Relaxed structures from a DFT study of these cases:
- dimethylbis(methylcyclopentadienyl)hafnium adsorbed on bare C54-TiSi2(001)
- the reaction Hf(MeCp)2Me2 → Hf(MeCp)2Me* + Me* (Hf(MeCp)2Me2 = dimethylbis(methylcyclopentadienyl)hafnium) on bare C54-TiSi2(001)
- the reaction Hf(MeCp)2Me2 → C14H19Hf* + H* (by C-H scission; Hf(MeCp)2Me2 = dimethylbis(methylcyclopentadienyl)hafnium) on bare C54-TiSi2(001)

They can include metastable forms and reference structures, such as a clean host or a free molecule. Learned potentials proposed many of the starting structures, and made any amorphous part.

A slab (C14H20HfSi64Ti32), relaxed in r2SCAN+rVV10 with the first 48 atoms held:
131
Lattice="12.5473 0 0 -1.763 12.492 0 0 0 30" pbc="T T F"
Si 4.962 0.254 6
Ti 2.242 0.781 6
Si 12.07 1.307 6
Si 9.447 1.816 6
Ti 6.727 2.342 6
Si 4.008 2.869 6
Si 1.384 3.377 6
Ti 11.212 3.904 6
Si 8.493 4.43 6
Si 5.869 4.939 6
Ti 3.15 5.465 6
Si 0.43 5.992 6
Si 10.354 6.5 6
Ti 7.634 7.027 6
Si 4.915 7.553 6
Si 2.292 8.062 6
Ti -0.428 8.588 6
Si 9.4 9.115 6
Si 6.776 9.623 6
Ti 4.057 10.15 6
Si 1.338 10.676 6
Si -1.286 11.184 6
Ti 8.542 11.711 6
Si 5.822 12.238 6
Ti 0 0 8.127
Si 9.828 0.527 8.127
Si 7.204 1.035 8.127
Ti 4.485 1.562 8.127
Si 1.765 2.088 8.127
Si 11.689 2.596 8.127
Ti 8.97 3.123 8.127
Si 6.25 3.65 8.127
Si 3.627 4.158 8.127
Ti 0.907 4.684 8.127
Si 10.735 5.211 8.127
Si 8.112 5.719 8.127
Ti 5.392 6.246 8.127
Si 2.673 6.773 8.127
Si 0.049 7.281 8.127
Ti 9.877 7.808 8.127
Si 7.158 8.334 8.127
Si 4.534 8.842 8.127
Ti 1.814 9.369 8.127
Si -0.905 9.896 8.127
Si 9.019 10.404 8.127
Ti 6.299 10.93 8.127
Si 3.58 11.457 8.127
Si 0.956 11.965 8.127
Si 3.701 0.451 10.231
Si 0.78 1.132 10.233
Si 1.847 5.724 10.222
Ti 11.663 6.247 10.243
Ti 3.635 7.799 10.228
Si 0.874 8.34 10.245
Si 7.232 11.971 10.239
Ti 10.739 1.567 10.251
Si 8.016 2.119 10.251
Si 5.385 2.63 10.322
Ti 2.701 3.109 10.318
Si -0.037 3.687 10.293
Si 9.912 4.114 10.275
Ti 7.175 4.681 10.269
Si 4.464 5.226 10.319
Si 8.968 6.718 10.266
Si 6.364 7.245 10.279
Si 10.833 8.819 10.313
Ti 8.125 9.344 10.342
Si 5.404 9.865 10.26
Si 2.77 10.327 10.291
Ti 4.527 12.477 10.322
Ti 0.023 10.952 10.383
Si 9.856 11.511 10.358
Si 2.261 0.884 12.032
Ti 8.402 0.772 12.348
Si 2.197 4.575 12.271
Si 5.594 1.408 12.388
Si 10.17 2.744 12.422
Si 7.631 3.294 12.362
Si -0.391 5.04 12.403
Ti 9.464 5.356 12.403
Si 6.727 6.005 12.431
Si 4.085 6.617 12.413
Ti 1.408 7.011 12.36
Si 8.655 7.8 12.413
Ti 5.95 8.576 12.386
Si 0.78 9.446 12.413
Ti 10.222 10.095 12.414
Si 7.61 10.894 12.365
Si 5.08 11.014 12.376
Ti 2.378 11.635 12.42
Si 11.167 0.364 12.509
Ti 0.32 2.472 12.535
Ti 4.994 4.006 12.535
Si 11.232 7.502 12.451
Si 3.272 9.011 12.454
Si -0.221 11.391 13.15
H 4.144 2.835 14.238
H 1.542 1.917 14.337
H 3.94 4.667 14.441
H 0.775 3.591 14.48
C 4.262 3.719 14.894
C 1.031 2.651 14.99
H 5.294 3.784 15.248
H 2.042 6.111 15.231
H 3.151 0.265 15.326
H 0.129 2.197 15.405
H 4.699 6.397 15.775
H 0.592 0.005 16.154
H 5.338 1.517 16.239
C 2.05 5.666 16.218
C 3.251 0.763 16.282
H -0.018 4.882 16.431
Hf 2.68 3.222 16.451
C 4.399 1.427 16.764
C 0.969 5.014 16.848
C 4.489 6.298 16.841
C 3.173 5.636 17.083
C 0.887 0.197 17.186
C 2.225 0.856 17.256
H 5.311 5.751 17.306
H 4.482 7.307 17.264
H 0.111 0.795 17.667
H -0.84 11.723 17.698
C 4.086 1.973 18.029
C 1.421 4.539 18.099
C 2.783 4.924 18.242
C 2.742 1.617 18.332
H 4.754 2.536 18.663
H 0.83 4.005 18.828
H 3.409 4.733 19.101
H 2.213 1.86 19.241

A slab (C14H20HfSi64Ti32), relaxed in r2SCAN+rVV10 with the first 48 atoms held:
131
Lattice="12.5473 0 0 -1.763 12.492 0 0 0 30" pbc="T T F"
Si 4.962 0.254 6
Ti 2.242 0.781 6
Si 12.07 1.307 6
Si 9.447 1.816 6
Ti 6.727 2.342 6
Si 4.008 2.869 6
Si 1.384 3.377 6
Ti 11.212 3.904 6
Si 8.493 4.43 6
Si 5.869 4.939 6
Ti 3.15 5.465 6
Si 0.43 5.992 6
Si 10.354 6.5 6
Ti 7.634 7.027 6
Si 4.915 7.553 6
Si 2.292 8.062 6
Ti -0.428 8.588 6
Si 9.4 9.115 6
Si 6.776 9.623 6
Ti 4.057 10.15 6
Si 1.338 10.676 6
Si -1.286 11.184 6
Ti 8.542 11.711 6
Si 5.822 12.238 6
Ti 0 0 8.127
Si 9.828 0.527 8.127
Si 7.204 1.035 8.127
Ti 4.485 1.562 8.127
Si 1.765 2.088 8.127
Si 11.689 2.596 8.127
Ti 8.97 3.123 8.127
Si 6.25 3.65 8.127
Si 3.627 4.158 8.127
Ti 0.907 4.684 8.127
Si 10.735 5.211 8.127
Si 8.112 5.719 8.127
Ti 5.392 6.246 8.127
Si 2.673 6.773 8.127
Si 0.049 7.281 8.127
Ti 9.877 7.808 8.127
Si 7.158 8.334 8.127
Si 4.534 8.842 8.127
Ti 1.814 9.369 8.127
Si -0.905 9.896 8.127
Si 9.019 10.404 8.127
Ti 6.299 10.93 8.127
Si 3.58 11.457 8.127
Si 0.956 11.965 8.127
Si 0.931 1.042 10.24
Si 8.186 2.014 10.231
Si 5.264 2.694 10.234
Si 6.33 7.286 10.221
Ti 3.601 7.811 10.245
Ti 8.12 9.36 10.228
Si 5.36 9.903 10.244
Ti 10.774 1.546 10.326
Ti 2.675 3.13 10.251
Si -0.049 3.682 10.254
Si 9.871 4.193 10.321
Ti 7.186 4.67 10.317
Si 4.449 5.246 10.292
Si 1.85 5.675 10.275
Ti 11.661 6.242 10.267
Si 8.949 6.787 10.321
Si 0.908 8.277 10.264
Si 10.85 8.802 10.281
Si 2.768 10.383 10.309
Ti 0.062 10.906 10.344
Si 9.89 11.425 10.259
Si 7.253 11.889 10.291
Ti 6.269 0.023 10.383
Si 3.556 0.583 10.359
Si 6.749 2.45 12.031
Ti 0.332 2.334 12.349
Si 6.684 6.138 12.27
Si 11.329 0.074 12.377
Ti 8.623 0.701 12.419
Si 10.068 2.973 12.388
Si 2.102 4.299 12.429
Si -0.432 4.865 12.366
Si 4.1 6.595 12.397
Ti 1.409 6.918 12.401
Si 11.214 7.551 12.435
Si 8.568 8.18 12.415
Ti 5.892 8.572 12.359
Si 3.168 9.08 12.447
Si 0.588 9.357 12.408
Ti 10.434 10.131 12.383
Si 7.75 10.574 12.45
Si 5.242 11.003 12.412
Ti 2.165 11.659 12.411
Si -0.453 12.458 12.367
Si 3.095 1.934 12.513
Ti 4.804 4.032 12.536
Ti 9.47 5.565 12.537
Si 6.027 0.467 13.15
H 6.037 3.486 14.332
H 8.632 4.395 14.252
H 8.413 6.226 14.445
H 5.25 5.151 14.481
C 8.739 5.283 14.905
C 5.513 4.21 14.987
H 6.485 7.66 15.225
H 7.676 1.839 15.328
H 9.769 5.357 15.264
H 4.614 3.744 15.395
H 9.142 7.977 15.757
H 5.099 1.546 16.101
C 6.502 7.222 16.215
C 7.749 2.333 16.289
H 9.829 3.109 16.297
H 4.441 6.422 16.442
Hf 7.151 4.785 16.457
C 8.88 3.005 16.8
C 8.938 7.88 16.825
C 5.428 6.565 16.854
C 5.373 1.733 17.14
C 7.629 7.207 17.075
C 6.701 2.409 17.24
H 8.922 8.89 17.244
H 9.766 7.343 17.289
H 5.413 0.764 17.644
H 4.581 2.318 17.611
C 8.533 3.54 18.061
C 5.889 6.102 18.106
C 7.249 6.498 18.24
C 7.186 3.17 18.331
H 9.181 4.105 18.714
H 5.306 5.569 18.841
H 7.88 6.319 19.098
H 6.634 3.401 19.23

A slab (C14H20HfSi64Ti32), relaxed in r2SCAN+rVV10 with the first 48 atoms held:
131
Lattice="12.5473 0 0 -1.763 12.492 0 0 0 30" pbc="T T F"
Si 4.962 0.254 6
Ti 2.242 0.781 6
Si 12.07 1.307 6
Si 9.447 1.816 6
Ti 6.727 2.342 6
Si 4.008 2.869 6
Si 1.384 3.377 6
Ti 11.212 3.904 6
Si 8.493 4.43 6
Si 5.869 4.939 6
Ti 3.15 5.465 6
Si 0.43 5.992 6
Si 10.354 6.5 6
Ti 7.634 7.027 6
Si 4.915 7.553 6
Si 2.292 8.062 6
Ti -0.428 8.588 6
Si 9.4 9.115 6
Si 6.776 9.623 6
Ti 4.057 10.15 6
Si 1.338 10.676 6
Si -1.286 11.184 6
Ti 8.542 11.711 6
Si 5.822 12.238 6
Ti 0 0 8.127
Si 9.828 0.527 8.127
Si 7.204 1.035 8.127
Ti 4.485 1.562 8.127
Si 1.765 2.088 8.127
Si 11.689 2.596 8.127
Ti 8.97 3.123 8.127
Si 6.25 3.65 8.127
Si 3.627 4.158 8.127
Ti 0.907 4.684 8.127
Si 10.735 5.211 8.127
Si 8.112 5.719 8.127
Ti 5.392 6.246 8.127
Si 2.673 6.773 8.127
Si 0.049 7.281 8.127
Ti 9.877 7.808 8.127
Si 7.158 8.334 8.127
Si 4.534 8.842 8.127
Ti 1.814 9.369 8.127
Si -0.905 9.896 8.127
Si 9.019 10.404 8.127
Ti 6.299 10.93 8.127
Si 3.58 11.457 8.127
Si 0.956 11.965 8.127
Si 8.056 2.062 10.248
Si 1.908 5.737 10.244
Si 6.305 7.334 10.25
Si 0.878 8.321 10.235
Ti 8.083 9.366 10.229
Si 9.841 11.428 10.237
Ti 4.509 12.49 10.22
Si 3.523 0.558 10.308
Si 0.951 1.043 10.306
Ti 10.75 1.55 10.262
Si 5.437 2.59 10.272
Si -0.065 3.592 10.258
Si 9.905 4.169 10.295
Ti 7.181 4.703 10.33
Si 4.423 5.247 10.339
Si 8.938 6.804 10.283
Ti 3.587 7.837 10.255
Si 10.805 8.812 10.254
Si 5.341 9.928 10.267
Si 2.731 10.433 10.28
Si 7.231 11.924 10.274
Ti 2.709 3.125 10.426
Ti -0.851 6.197 10.361
Ti 0.018 10.933 10.359
Si 1.184 4.534 12.199
Si 11.161 0.119 12.281
Si 5.786 1.271 12.315
Si 0.683 9.496 12.302
Ti 8.527 0.725 12.374
Si 10.264 2.992 12.389
Si 7.731 3.157 12.378
Ti 5.142 3.948 12.413
Ti 9.293 5.473 12.405
Si 6.579 6.237 12.376
Si 4.038 6.577 12.45
Ti 1.376 7.069 12.404
Si 11.172 7.71 12.41
Si 8.483 8.091 12.403
Ti 5.834 8.674 12.413
Si 3.229 9.219 12.385
Ti 10.283 10.112 12.383
Si 7.661 10.627 12.386
Si 4.986 11.222 12.355
Ti 2.226 11.753 12.433
Ti 0.262 2.152 12.485
Si -0.587 12.164 12.649
Si 3.352 2.043 12.902
Si 11.755 5.532 13.061
H 11.949 2.642 14.206
H 3.869 4.464 14.15
C 4.197 3.414 14.308
H -0.899 10.038 14.279
H 2.902 10.995 14.313
H 5.308 3.409 14.443
C -1.205 11.093 14.376
H 10.248 11.156 14.494
Hf 2.086 0.639 14.933
C 0.152 2.217 14.921
H 5.267 1.028 14.997
C 2.357 11.611 15.044
H 0.923 9.193 15.132
H 1.605 3.883 15.195
H 3.812 3.128 15.279
H -0.87 11.278 15.419
C 4.532 0.41 15.486
H 11.517 0.474 15.625
C 1.171 2.972 15.58
C 12.306 1.185 15.815
C 1.512 11.05 16.044
C 1.055 9.634 16.122
H 1.819 9.041 16.633
C 3.889 0.672 16.705
H 0.125 9.529 16.683
C 1.396 2.413 16.853
C 0.54 1.285 16.978
C 1.342 12.03 17.044
H 4.021 1.558 17.301
H 3.064 3.573 17.579
H 0.463 0.65 17.848
H 0.762 11.901 17.946
C 2.194 3.031 17.953
H 1.571 3.756 18.483
H 2.526 2.294 18.686

A slab (C14H20HfSi64Ti32), relaxed in r2SCAN+rVV10 with the first 48 atoms held:
131
Lattice="12.5473 0 0 -1.763 12.492 0 0 0 30" pbc="T T F"
Si 4.962 0.254 6
Ti 2.242 0.781 6
Si 12.07 1.307 6
Si 9.447 1.816 6
Ti 6.727 2.342 6
Si 4.008 2.869 6
Si 1.384 3.377 6
Ti 11.212 3.904 6
Si 8.493 4.43 6
Si 5.869 4.939 6
Ti 3.15 5.465 6
Si 0.43 5.992 6
Si 10.354 6.5 6
Ti 7.634 7.027 6
Si 4.915 7.553 6
Si 2.292 8.062 6
Ti -0.428 8.588 6
Si 9.4 9.115 6
Si 6.776 9.623 6
Ti 4.057 10.15 6
Si 1.338 10.676 6
Si -1.286 11.184 6
Ti 8.542 11.711 6
Si 5.822 12.238 6
Ti 0 0 8.127
Si 9.828 0.527 8.127
Si 7.204 1.035 8.127
Ti 4.485 1.562 8.127
Si 1.765 2.088 8.127
Si 11.689 2.596 8.127
Ti 8.97 3.123 8.127
Si 6.25 3.65 8.127
Si 3.627 4.158 8.127
Ti 0.907 4.684 8.127
Si 10.735 5.211 8.127
Si 8.112 5.719 8.127
Ti 5.392 6.246 8.127
Si 2.673 6.773 8.127
Si 0.049 7.281 8.127
Ti 9.877 7.808 8.127
Si 7.158 8.334 8.127
Si 4.534 8.842 8.127
Ti 1.814 9.369 8.127
Si -0.905 9.896 8.127
Si 9.019 10.404 8.127
Ti 6.299 10.93 8.127
Si 3.58 11.457 8.127
Si 0.956 11.965 8.127
Si 0.924 1.042 10.247
Si 8.046 2.082 10.248
Si 9.868 4.202 10.246
Ti 11.647 6.253 10.25
Ti 8.107 9.362 10.25
Si 9.886 11.413 10.246
Si 3.565 0.527 10.313
Si 5.404 2.597 10.313
Ti 2.671 3.129 10.282
Si -0.042 3.719 10.279
Ti 7.182 4.684 10.324
Si 4.455 5.213 10.337
Si 1.847 5.725 10.263
Si 8.916 6.819 10.272
Si 6.31 7.307 10.257
Ti 3.603 7.808 10.262
Si 0.897 8.307 10.257
Si 10.838 8.796 10.272
Si 5.36 9.889 10.263
Si 2.752 10.402 10.337
Ti 0.024 10.93 10.324
Si 7.249 11.896 10.279
Ti 4.536 12.485 10.283
Ti 10.758 1.562 10.352
Ti 8.627 0.761 12.326
Ti 0.343 2.362 12.326
Si 2.092 4.489 12.348
Si 5.115 11.125 12.348
Si 5.878 1.364 12.394
Si 3.091 1.761 12.394
Si 10.294 3.135 12.396
Si 7.782 3.214 12.367
Ti 9.32 5.516 12.37
Si 6.594 6.135 12.352
Si 4.045 6.538 12.439
Ti 1.381 7.018 12.425
Si 11.189 7.455 12.445
Si 8.564 8.161 12.446
Ti 5.826 8.596 12.425
Si 3.161 9.078 12.439
Si 0.611 9.479 12.352
Ti 10.434 10.1 12.37
Si -0.575 12.402 12.367
Si 9.461 12.48 12.395
Si -0.493 5.068 12.494
Si 7.7 10.547 12.494
Ti 4.872 3.829 12.559
Ti 2.334 11.787 12.559
H 5.928 4.05 14.301
H 1.278 11.564 14.3
H 4.158 4.45 14.389
H 3.048 11.165 14.388
H 7.432 0.266 14.678
H 1.536 2.855 14.676
C 4.961 3.794 14.799
C 2.245 11.821 14.798
H 1.575 0.255 15.372
H 7.393 2.867 15.373
C 6.956 0.701 15.547
Hf 4.484 1.561 15.451
C 2.011 2.421 15.546
H 2.623 5.151 15.662
H 4.58 10.463 15.664
H 5.125 4.24 15.78
H 2.08 11.375 15.779
C 2.034 1.064 15.919
C 6.934 2.058 15.92
C 2.678 3.184 16.538
C 4.526 12.431 16.54
C 2.674 4.671 16.641
C 4.529 10.943 16.643
C 2.757 0.964 17.128
C 6.21 2.159 17.129
H 1.79 4.99 17.201
H 3.55 5.053 17.169
H 3.653 10.562 17.171
H 5.413 10.624 17.202
C 5.817 0.849 17.507
C 3.15 2.274 17.506
H 2.942 0.058 17.684
H 6.025 3.065 17.684
H 5.279 0.582 18.404
H 3.688 2.542 18.403

A slab (C14H20HfSi64Ti32), relaxed in r2SCAN+rVV10 with the first 48 atoms held:
131
Lattice="12.5473 0 0 -1.763 12.492 0 0 0 30" pbc="T T F"
Si 4.962 0.254 6
Ti 2.242 0.781 6
Si 12.07 1.307 6
Si 9.447 1.816 6
Ti 6.727 2.342 6
Si 4.008 2.869 6
Si 1.384 3.377 6
Ti 11.212 3.904 6
Si 8.493 4.43 6
Si 5.869 4.939 6
Ti 3.15 5.465 6
Si 0.43 5.992 6
Si 10.354 6.5 6
Ti 7.634 7.027 6
Si 4.915 7.553 6
Si 2.292 8.062 6
Ti -0.428 8.588 6
Si 9.4 9.115 6
Si 6.776 9.623 6
Ti 4.057 10.15 6
Si 1.338 10.676 6
Si -1.286 11.184 6
Ti 8.542 11.711 6
Si 5.822 12.238 6
Ti 0 0 8.127
Si 9.828 0.527 8.127
Si 7.204 1.035 8.127
Ti 4.485 1.562 8.127
Si 1.765 2.088 8.127
Si 11.689 2.596 8.127
Ti 8.97 3.123 8.127
Si 6.25 3.65 8.127
Si 3.627 4.158 8.127
Ti 0.907 4.684 8.127
Si 10.735 5.211 8.127
Si 8.112 5.719 8.127
Ti 5.392 6.246 8.127
Si 2.673 6.773 8.127
Si 0.049 7.281 8.127
Ti 9.877 7.808 8.127
Si 7.158 8.334 8.127
Si 4.534 8.842 8.127
Ti 1.814 9.369 8.127
Si -0.905 9.896 8.127
Si 9.019 10.404 8.127
Ti 6.299 10.93 8.127
Si 3.58 11.457 8.127
Si 0.956 11.965 8.127
Ti 6.273 0.002 10.249
Ti 2.696 3.121 10.249
Si 9.867 4.213 10.228
Ti -0.873 6.248 10.246
Ti 8.079 9.367 10.246
Si 9.887 11.402 10.228
Si 3.532 0.58 10.286
Si 0.907 1.078 10.282
Ti 10.758 1.562 10.337
Si 8.062 2.045 10.282
Si 5.438 2.543 10.287
Si -0.031 3.686 10.331
Ti 7.176 4.688 10.33
Si 4.48 5.177 10.26
Si 1.859 5.666 10.292
Si 8.928 6.826 10.28
Si 6.302 7.313 10.264
Si 0.905 8.303 10.264
Si 10.825 8.789 10.28
Si 5.347 9.949 10.292
Si 2.727 10.438 10.26
Ti 0.03 10.927 10.33
Si 7.237 11.929 10.331
Ti 3.603 7.808 10.352
Si 10.265 3.134 12.3
Si 9.488 12.481 12.3
Si 7.719 3.227 12.38
Ti 5.042 3.864 12.386
Ti 9.339 5.517 12.378
Si 6.656 6.189 12.401
Si 4.141 6.279 12.398
Ti 1.445 6.984 12.382
Si 11.223 7.463 12.448
Si 8.53 8.152 12.449
Ti 5.761 8.631 12.383
Si 3.063 9.335 12.399
Si 0.549 9.427 12.401
Ti 10.413 10.097 12.379
Ti 2.164 11.752 12.387
Si -0.513 12.387 12.381
Ti 8.579 0.755 12.504
Si 5.807 1.19 12.454
Si 3.164 1.932 12.454
Ti 0.391 2.367 12.505
Si 2.276 4.314 12.468
Si -0.472 5.109 12.485
Si 7.676 10.507 12.484
Si 4.93 11.301 12.467
H -0.101 1.255 14.408
H 9.062 1.864 14.417
H 9.529 0.079 14.508
H 11.98 3.04 14.51
C 9.141 0.958 15.044
C -0.178 2.158 15.04
H 10.086 4.446 15.335
H 9.639 11.152 15.318
H 8.154 0.729 15.45
H 0.81 2.384 15.446
H 0.148 4.817 15.989
H 7.037 10.795 16.004
C 10.067 3.984 16.315
C 9.674 11.611 16.298
H 8.018 3.131 16.427
H -0.82 12.454 16.385
Hf 10.759 1.552 16.522
C 8.982 3.285 16.887
C 10.769 12.303 16.857
C -0.091 4.68 17.045
C 7.291 10.925 17.057
C 11.156 3.968 17.223
C 8.598 11.629 17.22
H 0.733 4.145 17.52
H -0.146 5.673 17.499
H 7.347 9.929 17.504
H 6.477 11.461 17.546
C 12.135 0.298 18.123
C 9.399 2.796 18.145
C 9.03 12.371 18.345
C 10.742 3.219 18.35
H 0.2 0.863 18.808
H 8.798 2.227 18.837
H 10.209 0.069 19.233
H 11.339 3.029 19.23

A slab (C14H20HfSi64Ti32), relaxed in r2SCAN+rVV10 with the first 48 atoms held:
131
Lattice="12.5473 0 0 -1.763 12.492 0 0 0 30" pbc="T T F"
Si 4.962 0.254 6
Ti 2.242 0.781 6
Si 12.07 1.307 6
Si 9.447 1.816 6
Ti 6.727 2.342 6
Si 4.008 2.869 6
Si 1.384 3.377 6
Ti 11.212 3.904 6
Si 8.493 4.43 6
Si 5.869 4.939 6
Ti 3.15 5.465 6
Si 0.43 5.992 6
Si 10.354 6.5 6
Ti 7.634 7.027 6
Si 4.915 7.553 6
Si 2.292 8.062 6
Ti -0.428 8.588 6
Si 9.4 9.115 6
Si 6.776 9.623 6
Ti 4.057 10.15 6
Si 1.338 10.676 6
Si -1.286 11.184 6
Ti 8.542 11.711 6
Si 5.822 12.238 6
Ti 0 0 8.127
Si 9.828 0.527 8.127
Si 7.204 1.035 8.127
Ti 4.485 1.562 8.127
Si 1.765 2.088 8.127
Si 11.689 2.596 8.127
Ti 8.97 3.123 8.127
Si 6.25 3.65 8.127
Si 3.627 4.158 8.127
Ti 0.907 4.684 8.127
Si 10.735 5.211 8.127
Si 8.112 5.719 8.127
Ti 5.392 6.246 8.127
Si 2.673 6.773 8.127
Si 0.049 7.281 8.127
Ti 9.877 7.808 8.127
Si 7.158 8.334 8.127
Si 4.534 8.842 8.127
Ti 1.814 9.369 8.127
Si -0.905 9.896 8.127
Si 9.019 10.404 8.127
Ti 6.299 10.93 8.127
Si 3.58 11.457 8.127
Si 0.956 11.965 8.127
Si 0.923 1.046 10.245
Ti 11.647 6.246 10.246
Si 6.299 7.324 10.244
Ti 8.1 9.368 10.233
Si 9.863 11.427 10.239
Ti 6.263 0.005 10.292
Ti 10.769 1.566 10.332
Si 8.069 2.029 10.254
Si 5.417 2.583 10.347
Ti 2.687 3.123 10.279
Si -0.037 3.707 10.272
Si 9.871 4.179 10.253
Ti 7.188 4.693 10.312
Si 4.462 5.213 10.309
Si 1.85 5.697 10.264
Si 8.926 6.817 10.279
Ti 3.6 7.808 10.263
Si 0.9 8.297 10.251
Si 10.829 8.8 10.281
Si 5.353 9.921 10.257
Si 2.741 10.406 10.316
Ti 0.018 10.928 10.335
Si 7.218 11.938 10.317
Si 3.558 0.548 10.354
Si 11.258 0.049 12.35
Ti 0.332 2.354 12.338
Si 7.728 3.187 12.293
Si 6.686 6.212 12.331
Si 0.528 9.412 12.35
Si 5.084 11.147 12.348
Si 10.264 3.087 12.393
Si 2.136 4.445 12.354
Ti 9.356 5.503 12.365
Si 4.101 6.504 12.401
Ti 1.398 6.99 12.409
Si 11.21 7.449 12.447
Si 8.551 8.152 12.432
Ti 5.82 8.633 12.4
Si 3.13 9.102 12.397
Ti 10.384 10.115 12.371
Si 7.675 10.592 12.401
Si -0.537 12.425 12.371
Si 5.836 1.314 12.482
Si 3.068 1.894 12.486
Si -0.465 5.026 12.453
Ti 8.565 0.749 12.554
Ti 4.956 3.908 12.557
Ti 2.296 11.736 12.577
H 6.251 4.019 14.266
H 3.141 11.035 14.387
H 4.659 4.745 14.605
H 1.362 11.196 14.556
H 9.568 0.639 14.749
C 5.262 3.827 14.736
C 2.327 11.71 14.733
Hf 4.281 1.64 14.859
H 1.132 2.545 14.93
H 6.521 9.936 14.945
C 8.517 0.574 15.043
H 7.947 2.707 15.05
H 2.455 5.055 15.177
C 7.689 1.68 15.263
C 1.928 2.287 15.615
C 6.161 11.925 15.704
H 1.734 0.082 15.807
H 5.5 3.823 15.8
C 6.741 10.56 15.825
H 2.45 11.693 15.812
H 7.831 10.586 15.904
C 6.525 1.25 15.975
C 2.22 0.996 16.112
C 2.624 4.715 16.203
C 2.747 3.231 16.283
C 4.985 12.349 16.28
H 3.508 5.218 16.595
H 6.073 1.916 16.708
H 6.342 10.046 16.701
H 1.766 5.043 16.796
H 4.344 11.724 16.888
C 3.243 1.131 17.081
C 3.568 2.502 17.176
H 3.692 0.335 17.657
H 4.301 2.936 17.841

A slab (C14H20HfSi64Ti32), relaxed in r2SCAN+rVV10 with the first 48 atoms held:
131
Lattice="12.5473 0 0 -1.763 12.492 0 0 0 30" pbc="T T F"
Si 4.962 0.254 6
Ti 2.242 0.781 6
Si 12.07 1.307 6
Si 9.447 1.816 6
Ti 6.727 2.342 6
Si 4.008 2.869 6
Si 1.384 3.377 6
Ti 11.212 3.904 6
Si 8.493 4.43 6
Si 5.869 4.939 6
Ti 3.15 5.465 6
Si 0.43 5.992 6
Si 10.354 6.5 6
Ti 7.634 7.027 6
Si 4.915 7.553 6
Si 2.292 8.062 6
Ti -0.428 8.588 6
Si 9.4 9.115 6
Si 6.776 9.623 6
Ti 4.057 10.15 6
Si 1.338 10.676 6
Si -1.286 11.184 6
Ti 8.542 11.711 6
Si 5.822 12.238 6
Ti 0 0 8.127
Si 9.828 0.527 8.127
Si 7.204 1.035 8.127
Ti 4.485 1.562 8.127
Si 1.765 2.088 8.127
Si 11.689 2.596 8.127
Ti 8.97 3.123 8.127
Si 6.25 3.65 8.127
Si 3.627 4.158 8.127
Ti 0.907 4.684 8.127
Si 10.735 5.211 8.127
Si 8.112 5.719 8.127
Ti 5.392 6.246 8.127
Si 2.673 6.773 8.127
Si 0.049 7.281 8.127
Ti 9.877 7.808 8.127
Si 7.158 8.334 8.127
Si 4.534 8.842 8.127
Ti 1.814 9.369 8.127
Si -0.905 9.896 8.127
Si 9.019 10.404 8.127
Ti 6.299 10.93 8.127
Si 3.58 11.457 8.127
Si 0.956 11.965 8.127
Si 0.896 1.062 10.22
Ti 11.66 6.246 10.232
Si 6.28 7.317 10.246
Ti 8.089 9.36 10.221
Ti 6.263 0.015 10.29
Si 3.548 0.578 10.312
Ti 10.77 1.561 10.32
Si 8.082 2.04 10.27
Si 5.427 2.582 10.327
Ti 2.694 3.13 10.284
Si -0.037 3.703 10.269
Si 9.877 4.183 10.255
Ti 7.197 4.686 10.31
Si 4.485 5.181 10.283
Si 1.853 5.687 10.26
Si 8.932 6.818 10.29
Ti 3.577 7.823 10.341
Si 0.874 8.318 10.265
Si 10.827 8.797 10.294
Si 5.363 9.919 10.257
Si 2.737 10.424 10.281
Si 9.866 11.429 10.252
Si 7.221 11.936 10.309
Ti 0.026 10.907 10.377
Ti 0.333 2.356 12.344
Si 7.713 3.183 12.328
Si 6.728 6.227 12.335
Si 4.978 11.117 12.338
Si -0.485 12.474 12.297
Si 11.282 0.072 12.351
Si 10.234 3.052 12.374
Si 2.092 4.431 12.381
Si -0.455 5.032 12.44
Ti 9.378 5.507 12.381
Si 4.161 6.375 12.371
Ti 1.417 6.998 12.363
Si 11.298 7.452 12.422
Si 8.54 8.158 12.438
Ti 5.802 8.633 12.395
Si 2.941 9.274 12.437
Ti 10.346 10.109 12.411
Si 7.66 10.583 12.366
Ti 2.264 11.771 12.401
Ti 8.57 0.716 12.542
Si 5.827 1.282 12.493
Si 3.149 1.87 12.507
Ti 4.99 3.872 12.499
Si 0.407 9.442 12.604
H 5.747 4.642 14.241
C -0.26 9.955 14.367
H -1.338 10.239 14.459
H 9.583 0.052 14.72
H 5.684 9.664 14.719
Hf 4.542 1.747 14.79
H 0.264 10.82 14.78
H 1.53 0.755 14.901
C 5.123 3.967 14.88
C 8.54 0.194 15.002
H -0.141 9.101 15.039
H 8.41 2.401 15.132
H 4.326 4.617 15.245
C 7.943 1.434 15.253
H 7.249 9.959 15.486
C 5.919 11.652 15.515
C 2.257 1.107 15.619
H 1.896 3.305 15.647
C 6.187 10.189 15.557
H 5.824 3.831 15.715
C 6.683 1.202 15.885
C 2.441 2.45 16.023
C 4.809 12.271 16.064
C 3.183 0.309 16.325
H 1.528 11.728 16.255
H 5.789 9.745 16.472
H 6.309 1.915 16.617
H 4.016 11.749 16.581
C 3.456 2.489 17.015
C 3.919 1.164 17.184
H 3.669 4.608 17.316
C 3.859 3.669 17.835
H 4.688 0.857 17.877
H 4.917 3.638 18.105
H 3.287 3.688 18.767
